First-principles data

r2SCAN meta-GGA gives barium platinate [C2/m, monoclinic] a formation enthalpy of -1.7 eV per atom.
SevenNet-0+D3(BJ) (machine-learned potential) predicts that Ag2CdSiSe2Te2 [C2] has a formation enthalpy of -0.2 eV per atom.
DFT-LDA gives Hf2TaSe4Te2 [C2/m] (remark: doubtful: it includes the strain energy of another functional's geometry) a formation enthalpy of -0.9 eV per atom.
r2SCAN meta-GGA predicts that Mg2Ge4Te2SSe3 [Cm] has a formation enthalpy of -0.5 eV per atom.